Calculated properties

At the PBE level, ZnNi7Ca2P3 in I-4m2 shows a lattice parameter a of 3.878 angstrom and a c lattice constant of 24.12 angstrom.
According to PBE, cubic Laves phase Ir2Sc (+1.6% biaxial strain in the (110) plane) has an electronic density of states near the Fermi level (within about 0.2 eV) of 0.696 states/eV per atom, an E_strain of 10.12 meV per atom and an average in-plane stress (σxx + σyy)/2 (tensile > 0) of 5.825 GPa.
At the PBEsol level, Hf2InLiO6 in R3 (+1% uniaxial strain along [0001]) shows an avg. transverse strain εT of -0.176 %.
According to PBE, TiTaBa2O6 in Fm-3m has an average volume per atom of 14 Å3/atom.
According to PBEsol+U, FeBi2ScO6 in R3 (-2% biaxial strain in the (0001) plane) has a total magnetic moment per atom of 0.5 μB/atom.
At the rev-vdW-DF2 level, HfSSe in P3m1 shows a calculated E_gap of 0.2 eV.
According to rev-vdW-DF2, PbGeSSe in Pm has a heat of formation of -0.4 eV per atom.
According to PBE, Zr3N2O3 in Cmcm (+2.4% biaxial strain in the (001) plane) has an average volume per atom of 15 Å3/atom.